Computed values

We ran DFT (PBEsol) on Ta₃Mn₃Ir₃Al₂Tl (Imm2) (-2.25% biaxial strain in the (001) plane, other dimensions held) (remark: doubtful: the gap is so narrow that the bands may be crossed or inverted) and found that its calculated electronic band gap is 0.02 eV.